{"formula": "ZnCuNiY", "sg": "R3m", "xc": "DFT-r2SCAN", "ΔE_f [eV per atom]": -0.3}
{"formula": "InRb3Se3", "sg": "C2/m", "xc": "r²SCAN+rVV10", "E_hull [meV/atom]": 0.0, "cohesive energy of the solid [eV per atom]": 3.14, "density ρ [g/cm^3]": 3.90}